Be2Ru (space group P63/mmc), (10-10) surface, 3.7 Å film
functional: MS-PBEl
remark: doubtful: it includes the strain energy of another functional's geometry
surface energy: 3.10 J/m2